DFT results

Crystal	Case	Method	Remark	Result
clean copper (111) surface	reaction [C2H2N3]* + Ru(EtCp)2 → EtCp* + [C2H2N3]Ru(EtCp)* (Ru(EtCp)2 = bis(ethylcyclopentadienyl)ruthenium) at a full inhibitor layer of 1,2,4-triazole (bound by triazole → C2H2N3* + ½ H2; 5.4 per nm²), lateral cell area: 1.48 nm²	optB88-vdW//r²SCAN+rVV10	not checked against measurements; from a constrained structure, not a true saddle; its electronic state is in doubt	transition-state energy (relative to the separated reactants) 3.08 eV; activation barrier (from the adsorbed state) 4.17 eV
bare TiN(100)	reaction [C2H5S]* + Ru(EtCp)2 → EtCp* + [C2H5S]Ru(EtCp) (Ru(EtCp)2 = bis(ethylcyclopentadienyl)ruthenium) at a full inhibitor layer of diethyl disulfide (bound by Et2S2 → 2 C2H5S*; 2.8 per nm²), 1.78 nm² cell	r²SCAN+rVV10	not checked against measurements; from a constrained structure, not a true saddle	transition-state energy (relative to the separated reactants) 4.65 eV
clean ruthenium (0001) surface	reaction Ru(EtCp)2 → C14H17Ru* + H* (by C-H scission; Ru(EtCp)2 = bis(ethylcyclopentadienyl)ruthenium) at a full inhibitor layer of acetone (bound by acetone → C3H5O* + ½ H2; 4.4 per nm²), less one molecule per cell,, 1.57 nm² supercell, gas pressure 10 Pa	transition-state theory on optB88-vdW//r²SCAN+rVV10	not checked against measurements; an unconfirmed saddle; assumes that the H is carried off; the inhibitors move aside, over an unknown barrier; with estimated vibrations	log10 of the net rate per site in s⁻¹, ignoring competing reactions (150 °C) 4.0; log10 of the net rate per site in s⁻¹, ignoring competing reactions (250 °C) 3.8; log10 of the net rate per site in s⁻¹, ignoring competing reactions (350 °C) 3.2
chlorinated (-111) surface of monoclinic HfO<sub>2</sub> with terminal and bridging Cl coverages of 2.3 and 6.9 nm⁻², respectively	reaction Cl* + RuO4 → RuO4Cl* (bound by one of its O in the place of that Cl), 1.31 nm² supercell, gas pressure 10 Pa	transition-state theory on optB88-vdW//r²SCAN+rVV10	r2SCAN+rVV10 missed its lab check on sticking probabilities; includes the strain of a crowded layer; the product can fall back, so it assumes a further step that takes 1 s	log10 of the net rate per site in s⁻¹, ignoring competing reactions (150 °C) -19.0; log10 of the net rate per site in s⁻¹, ignoring competing reactions (250 °C) -17.7; log10 of the net rate per site in s⁻¹, ignoring competing reactions (350 °C) -16.8; log10 of the net rate per site in s⁻¹, ignoring competing reactions (450 °C) -16.1
amorphous MoO3 with 4.1 OH per nm² (a model of molybdenum's native oxide)	reaction O-H* + RuCp2 → O-Ru(C5H5)* + CpH (RuCp2 = bis(cyclopentadienyl)ruthenium), 1.46 nm² cell	rev-vdW-DF2//r²SCAN+rVV10	r2SCAN+rVV10 missed its lab check on barriers; a structure isn't fully relaxed; an electron probably moves on adsorption; from a constrained structure, not a true saddle; its electronic state is in doubt; one patch of a glass that a learned potential made; the adsorbed molecule is an ion	activation barrier (from the adsorbed state) 1.98 eV
OH-terminated amorphous SiO<sub>2</sub> (4.1 OH nm⁻²)	bis(1-dimethylamino-2-propoxo)nickel adsorbed on a full inhibitor layer of (dimethylamino)trimethylsilane (bound by SiMe3(NMe2) + H* → SiC3H9* + C2H7N; 2.8 per nm²), lateral cell area: 1.45 nm²	r²SCAN+rVV10	crowded by its periodic images; one patch of a glass that a learned potential made; the slab has a lower form	shortest distance from the molecule's H to an inhibitor's H 2.21 Å; height of the precursor's Ni above the undisturbed layer's top heavy atom 2.6 Å; net Bader charge of the adsorbed molecule 0.00 e
clean tungsten (110) surface	isopropoxodimethylaluminium adsorbed on a full inhibitor layer of butanethiol (bound by BuSH → C4H9S* + ½ H2; 6.1 per nm²), 1.48 nm² supercell, gas pressure 10 Pa	transition-state theory on optB88-vdW//r²SCAN+rVV10	not checked against measurements; with estimated vibrations	log10 of the equilibrium fractional coverage by the intact molecule, ignoring reactions (250 °C) -9.4
wurtzite CoO(0001) with 5.7 bridging OH per nm² (a model of cobalt's native oxide), carrying the product of Ru(dmbd)(CO)3 → Ru(dmbd)(CO)2* + CO	reaction Ru(dmbd)(CO)2* + H2 → Ru(dmbd)(CO)(H2)* + CO, 1.40 nm² cell, gas at 10 Pa	transition-state theory on r²SCAN+rVV10	not checked against measurements; a higher saddle may lie on the way; a lower path may exist; other bonds change too; the ligand could probably leave far faster unaided; with estimated vibrations	log10 of the net rate per site in s⁻¹, ignoring competing reactions (150 °C) -11.6; log10 of the net rate per site in s⁻¹, ignoring competing reactions (250 °C) -8.4; log10 of the net rate per site in s⁻¹, ignoring competing reactions (350 °C) -6.3; log10 of the net rate per site in s⁻¹, ignoring competing reactions (450 °C) -4.7
clean molybdenum (110) surface	reaction Mo(CO)6 → Mo(CO)5* + CO* at a full inhibitor layer of hexanethiol (bound by HexSH → C6H13S* + ½ H2; 5.9 per nm²), 1.54 nm² supercell, gas pressure 10 Pa	transition-state theory on rev-vdW-DF2//r²SCAN+rVV10	not checked against measurements; a structure isn't fully relaxed; from a constrained structure, not a true saddle; the inhibitors move aside, over an unknown barrier; the top may be a constrained point on the way into the layer; with estimated vibrations	Arrhenius activation energy of the reaction from the adsorbed state (250 °C) 5.36 eV; log10 of the rate constant of the reaction from the adsorbed state in s⁻¹ (250 °C) -39.6; log10 of the reaction probability per collision (250 °C) -54.2
amorphous InGaZnO4 with 6.9 OH per nm²	MoF6 adsorbed, 1.16 nm² cell, gas at 10 Pa	transition-state theory on ωB97M-V//r²SCAN+rVV10	not checked against measurements; a lower, reacted state exists; includes a rearrangement of the surface; one patch of a glass that a learned potential made; the slab has a lower form	log10 of the equilibrium fractional coverage by the intact molecule, ignoring reactions (250 °C) 0.0
amorphous Si2N2O with 1.7 NH2, 3.4 OH and 3.4 NH per nm²	reaction O-H* + Ru(EtCp)2 → O-Ru(EtCp)* + EtCpH (Ru(EtCp)2 = bis(ethylcyclopentadienyl)ruthenium) at a full inhibitor layer of (dimethylamino)trimethylsilane (bound by SiMe3(NMe2) + H* → SiC3H9* + C2H7N; 2.5 per nm²), less one molecule per cell,, 1.18 nm² cell, gas at 10 Pa	transition-state theory on HSE06-D3(BJ)//r²SCAN+rVV10	not checked against measurements; its edge-sharing tetrahedra may be unusually reactive; one patch of a glass that a learned potential made; the slab has a lower form; with estimated vibrations	log10 of the net rate per site in s⁻¹, ignoring competing reactions (150 °C) -27.4; log10 of the net rate per site in s⁻¹, ignoring competing reactions (250 °C) -22.4; log10 of the net rate per site in s⁻¹, ignoring competing reactions (350 °C) -19.1
Cu2O(100) with 5.6 bridging OH per nm² (a model of copper's native oxide)	reaction O-H* + hexyne → O-(hexyne·H)* (with one of the surface's O pulled off it and onto the C; hexyne = 3-hexyne), 1.43 nm² cell, gas at 10 Pa	transition-state theory on optB88-vdW//r²SCAN+rVV10	r2SCAN+rVV10 missed its lab check on sticking probabilities; a lower path may exist	log10 of the net rate per site in s⁻¹, ignoring competing reactions (150 °C) -8.7; log10 of the net rate per site in s⁻¹, ignoring competing reactions (250 °C) -7.4; log10 of the net rate per site in s⁻¹, ignoring competing reactions (350 °C) -6.4; log10 of the net rate per site in s⁻¹, ignoring competing reactions (450 °C) -5.9